Simulation summary

Within DD-RSH-CAM, interstitial O in 4H-SiC (P63mc) (remark: a lower state may be missing; this method missed its lab check) is found to have an E(2−/0) - E_VBM of 2.58 eV and an E_CBM - E(2−/0) of 0.76 eV.

Ir_{In} in indium phosphide (InP) was studied in r2SCAN+rVV10 with HSE06 band edges (remark: spin-orbit coupling matters here, and is left out; less sure for a partly filled d or f shell), where its E(+/2+) - E_VBM equals 0.33 eV, its E_CBM - E(+/2+) equals 1.09 eV, its E(0/+) - E_VBM equals 0.78 eV, its E_CBM - E(0/+) equals 0.64 eV, its E(−/0) - E_VBM equals 1.08 eV and its E_CBM - E(−/0) equals 0.33 eV.

Within DD-r2SCAN, the v_{Si}-N_{Si} complex in silicon (Si) (spin-polarized, total moment 1 μB at charge state 0 and 0 μB at charge state -1) (remark: the spin is unsure) is found to have an E(−/0) - E_VBM of 0.81 eV and an E_CBM - E(−/0) of 0.34 eV.

W_{Y} in rhombohedral yttrium oxyfluoride (#166) was studied in r2SCAN with HSE06 band edges (remark: spin-orbit coupling matters here, and is left out; less sure for a partly filled d or f shell; the host's gap may be too narrow), where its E(2−/−) - E_VBM equals 5.36 eV and its E_CBM - E(2−/−) equals 1.28 eV.